tetragonal ordered AlP₀.₂Sb₀.₈ [I-4, no. 82] by PBEsol (remark: doubtful) → mean electron effective mass 0.33 electron masses